## CaCr₄Zn₈ (I4/mmm, tetragonal)
DFT-PBE results
calculated gap between occupied and unoccupied bands at the sampled k-points (may overestimate the band gap, reported as 0 below 0.1 eV): 0.00 eV

## Sc4GeAlC2 (P-6m2), +1.5% uniaxial strain along [0001]
DFT-r2SCAN results
calculated energy gap: 0.00 eV